orthorhombic YAuZn4 (Cmcm) by r2SCAN => heat of formation -0.36 eV atom⁻¹
Hg3HfO2F6 (R-3m) by r2SCAN+rVV10 => heat of formation -2.28 eV atom⁻¹
tetragonal Ba2CuPuO6 (I4/m) by r2SCAN => m_e* 10.00 m₀
monoclinic Cs2PbPoSe (P21/m) by r2SCAN+rVV10 => Cs 5p electron count per atom (filled states) 6.0, barycentre of the filled part of the Cs 5p band referenced to the valence band edge E_v -8.58 eV, Pb 6s electron count per atom (filled states) 1.8, barycentre of the filled part of the Pb 6s band referenced to the valence band edge E_v -7.54 eV, Pb 6p electron count per atom (filled states) 2.0, Po 6p electron count per atom (filled states) 4.7
monoclinic Ba2P6O17 (P21/c) by r2SCAN shifted to the HSE06 gap => direct absorption edge (α = 1 μm⁻¹) 7.87 eV, theoretical absorption onset energy minus bandgap 0.79 eV, direct absorption edge (α = 10 μm⁻¹) 8.80 eV, linear absorption coefficient (direct transitions, 589 nm) 0.00 per μm, η_max of an ideal 0.5 μm thick solar cell (direct transitions only) 0.0 %
orthorhombic YHf2ZrN4 (Imma) by r2SCAN => visible light transmittance of a 10 nm film 75 %, spectral extent of optical hyperbolicity 0.00 eV, avg. Im ε_inter for λ from 800 to 2500 nm 15
tetragonal Cs2USBr5 (I4mm) by r2SCAN+U => heat of formation -1.74 eV atom⁻¹
hexagonal MgHfB4 (P6/mmm) by r2SCAN => distance between nearest boron atoms 1.80 Å, closest Hf–B contact distance 2.49 Å, closest Mg–B contact distance 2.53 Å
monoclinic KPaTiO5 (C2/c) by HSE06 => theoretical smallest valence-to-conduction band separation at the same k-point 5.21 eV, theoretical band gap with SOC 4.93 eV, theoretical direct gap E_g,dir with spin-orbit coupling included 4.93 eV
cubic Fr2TlLuF6 (Fm-3m) by r2SCAN => Lu 4f electron count per atom (filled states) 14, barycentre of the filled part of the Lu 4f band referenced to the valence band edge E_v -1.20 eV, F 2p electron count per atom (filled states) 5.7, barycentre of the filled part of the F 2p band referenced to the valence band edge E_v -2.80 eV
trigonal AcPdRuO6 (P-31c) by r2SCAN => heat of formation -1.69 eV atom⁻¹
monoclinic NaInGe2O6 (C2/c) by r2SCAN => E_above_hull 0.0 meV/atom, E_coh 4.74 eV atom⁻¹, density ρ 5.01 g/cm3
tetragonal YAg6Al2 (P4/mmm) by r2SCAN => λ at the reflectance dip 400 nm, dip reflectance 41 %
trigonal Tl3AgAu2Cl9 (P-3m1) by r2SCAN+rVV10 => closest Au–Cl contact distance 2.50 Å, closest Ag–Cl contact distance 2.55 Å, closest Tl–Cl contact distance 3.46 Å
monoclinic PbZrGeO5 (C2/c) by r2SCAN => average atomic basin volume of lead from Bader analysis 21.6 Å^3, average atomic basin volume of zirconium from Bader analysis 10.1 Å^3, average atomic basin volume of germanium from Bader analysis 8.0 Å^3, average atomic basin volume of oxygen from Bader analysis 15.1 Å^3
C12H21F2NO3S (P21) by r2SCAN+rVV10 => effective hole mass parallel to b 13 m₀
hexagonal Tl2TiSi3O9 (P63/m) by r2SCAN => Si 3p electron count per atom (filled states) 0.9, barycentre of the filled part of the Si 3p band referenced to the valence band edge E_v -4.87 eV, O 2p electron count per atom (filled states) 5.1, barycentre of the filled part of the O 2p band referenced to the valence band edge E_v -2.97 eV
tetragonal V5CrFe2 (I4/mmm) by r2SCAN => ⟨q_Bader⟩(V) 0.45 e, ⟨q_Bader⟩(Cr) -0.49 e, ⟨q_Bader⟩(Fe) -0.88 e
tetragonal Ni2PtAl (I-4m2) by r2SCAN => Im ε_inter at ħω = 0.5 eV 32, Im ε_inter at ħω = 0.75 eV 37, Im ε_inter at ħω = 1 eV 33, Im ε_inter at ħω = 1.25 eV 33, Im ε_inter at ħω = 1.5 eV 30, Im ε_inter at ħω = 2 eV 26
tetragonal Nb5Sb4 (I4/m), 121Sb Mössbauer spectrum by r2SCAN => Sb IS vs. InSb 0.51 mm/s, eQV_zz(Sb) 6.61 mm/s, EFG tensor eigenvalue V_zz for Sb -15.1 ×10²¹ V/m², Sb quadrupolar asymmetry parameter η_Q 0.15
rhombohedral MgZr4C3 (R-3m) by r2SCAN => resistivity–mean free path product along the worst axis 42.6 ×10⁻¹⁶ Ω m²
tetragonal K2YbCdAs2 (P-4m2) by r2SCAN+rVV10 => m_e* 0.56 m₀
MgMn6Nb4O18 (P3) by r2SCAN+U => cell volume per atom 11.8 Å³ per atom
rhombohedral CsHf2(AsO4)3 (R-3c) by r2SCAN shifted to the HSE06 gap => direct absorption edge (α = 1 μm⁻¹) 7.06 eV, theoretical absorption onset energy minus bandgap 0.57 eV, direct absorption edge (α = 10 μm⁻¹) 7.25 eV, linear absorption coefficient (direct transitions, 589 nm) 0.00 per μm, η_max of an ideal 0.5 μm thick solar cell (direct transitions only) 0.0 %
monoclinic Ba12Pd5Cu (C2/m) by r2SCAN+rVV10 => heat of formation -0.33 eV atom⁻¹
monoclinic Cs3ZrF7 (Cm) by r2SCAN => heat of formation -3.54 eV atom⁻¹
orthorhombic CaEu2YbAs2O (Immm) by r2SCAN => magnetic moment per atom 2.00 μB/atom
tetragonal Mn2Pt8P (P4/mmm) by r2SCAN => avg. Im ε_inter for λ from 800 to 2500 nm 40
MnPt9Sn2 (P4/mmm) by r2SCAN => EFG tensor eigenvalue V_zz for Sn 0.96 ×10²¹ V/m², Sn quadrupolar asymmetry parameter η_Q 0.00
cubic KNpS3 (Pm-3m) by r2SCAN+rVV10 => N_6d(E_F) of Np in states/(eV·Np atom) 0.050, N_5f(E_F) of Np in states/(eV·Np atom) 1.23, N_3p(E_F) of S in states/(eV·S atom) 0.24
tetragonal barium pernitride (I4/mmm) by r2SCAN => highest spin moment in any atom-centred sphere 0.24 μB
LiGdSn (P63mc), 155Gd Mössbauer spectrum by r2SCAN => average Mössbauer isomer shift (IS) referenced to a source in a matrix of SmPd3 0.47 mm/s